When the gas-phase dissociative ionization e⁻ + HfCpF → HfCp + F⁺ + 2 e⁻ is calculated with B2GP-PLYP-D3(BJ)//ωB97X-D3(BJ) (remark: not checked against measurements; spin-contaminated), the thermodynamic threshold (T = 0 K) is 24.32 eV.
When the gas-phase dissociative ionization e⁻ + CH2NHMe → CH3NHCH⁺ + H + 2 e⁻ (parent molecule: methylaminomethyl radical) is calculated with ωB97M-V//ωB97X-D3(BJ) (remark: not checked against measurements), the thermodynamic threshold (T = 0 K) is 10.84 eV.
When the electron-attachment-induced fragmentation of vapor-phase HfOI into HfI⁻ and neutral O is calculated with r²SCAN-D4//ωB97X-D3(BJ) (remark: not checked against measurements), the thermodynamic threshold (T = 0 K) is 7.01 eV.
When the electron-induced dipolar dissociation of gaseous Ga(OAc)3 into Ga(OAc)2⁺ and OAc⁻ is calculated with B2GP-PLYP-D3(BJ)//ωB97X-D3(BJ) (remark: not checked against measurements), the thermodynamic threshold (T = 0 K) is 7.88 eV.